PET-OMat-S (machine-learned potential) run on Au4In3 [I4/mmm] finished: elastic tensor component C11 = 68.51 GPa, elastic tensor component C12 = 58.72 GPa, elastic tensor component C13 = 47.95 GPa, elastic tensor component C33 = 189.8 GPa, elastic tensor component C44 = -2.25 GPa